Simulation summary

heavily Hf-doped GaN (P6₃mc) at a doping level of 6.1×10²⁰ cm⁻³ (1.39% of Ga replaced) (periodically repeated neutral dopants, lattice constants fixed at the undoped r2SCAN values, no SOC) was studied in TASK on r2SCAN geometries (remark: not checked against measurements), where its average energy of the resonant Hf d level in the conduction band (VBM = 0) equals 5.15 eV, its lower edge of the Hf d level in the conduction band relative to the VBM equals 4.98 eV, its E_top − E_VBM for the Hf d level in the conduction band equals 5.46 eV, its occupancy of the Hf d level in the conduction band equals 0.0 % and its Hf character of the Hf d level in the conduction band equals 45 %.